Simulation summary

HSE predicts that Fe1 La1 O6 Sr1 V1 (P1) has a computed minimum direct band gap of 2.41 eV.